A Ga atom (bonded to 4 O; 3.43 Å from the defect) at an O vacancy holding one H (charge +1; as H on metal; the missing O was bonded to 1 In and 2 Ga; nearest metals Ga at 1.5 Å, Ga at 2.0 Å, In at 2.5 Å, In at 3.2 Å and Ga at 3.6 Å) in amorphous InGaZnO4 quenched at 3 K/ps was studied in r²SCAN (remark: such values missed their lab check; a learned potential made the glass; includes a lasting rearrangement of the glass), where its ⁷¹Ga quadrupolar coupling constant C_Q equals 17.1 MHz and its quadrupolar asymmetry equals 0.84.
Within r²SCAN, a Ga atom (bonded to 5 O; 2.33 Å from the defect) at an O vacancy holding one H (charge +1; as H on metal; the missing O was bonded to 3 Ga; nearest metals Ga at 1.9 Å, Ga at 2.2 Å, Ga at 2.3 Å, Ga at 3.3 Å and Ga at 3.7 Å) in Ga2O3 in the amorphous phase (remark: such values missed their lab check; a learned potential made the glass; the sign means little, as η is near 1) is found to have a ⁷¹Ga quadrupolar coupling constant C_Q of 25.9 MHz and a quadrupolar asymmetry of 0.98.
Within HSE06 on r²SCAN geometries, a Ga atom (bonded to 4 O; 3.11 Å from the defect) at interstitial H (charge -1; as H on metal; nearest metals Ga at 1.6 Å, Zn at 2.1 Å, Ga at 2.6 Å, Zn at 2.7 Å and Ga at 3.1 Å) in amorphous indium gallium zinc oxide with an atomic ratio of In:Ga:Zn = 1:1:2 (remark: such values missed their lab check; a learned potential made the glass; usually not the lowest form at this charge; the sign means little, as η is near 1) is found to have a ⁷¹Ga quadrupolar coupling constant C_Q of -14.0 MHz.
Within HSE06 on r²SCAN geometries, a Ga atom (bonded to 4 O; 3.82 Å from the defect) at interstitial H (charge +1; as a hydroxyl; nearest metals Ga at 2.4 Å, Ga at 2.6 Å, Ga at 2.6 Å, Ga at 2.8 Å and Ga at 3.4 Å) in amorphous GaZnO_x (Ga/Zn = 5/1) (remark: such values missed their lab check; a learned potential made the glass; includes a lasting rearrangement of the glass) is found to have a ⁷¹Ga quadrupolar coupling constant C_Q of 22.1 MHz.